Simulation summary

| crystal | space group | system | theory | remark | lattice thermal conductivity at 300 K (1e17 defects/cm³) [W/(m K)] | lattice thermal conductivity at 300 K (1e18 defects/cm³) [W/(m K)] | lattice thermal conductivity at 300 K (1e19 defects/cm³) [W/(m K)] | lattice thermal conductivity at 300 K (1e20 defects/cm³) [W/(m K)] | lattice thermal conductivity at 300 K (1e21 defects/cm³) [W/(m K)] |
|---|---|---|---|---|---|---|---|---|---|
| ZnInGaO4 | R3m | Sr on In's site, ordered model, charge -1, no free-carrier scattering, averaged over directions | r²SCAN + T-matrix and Boltzmann transport | this method missed its lab check on dopants that give free carriers; the defect's scattering is probably a little low; the real, disordered material conducts heat much less well | 24.0 | 24.0 | 23.8 | 22.4 | 16.7 |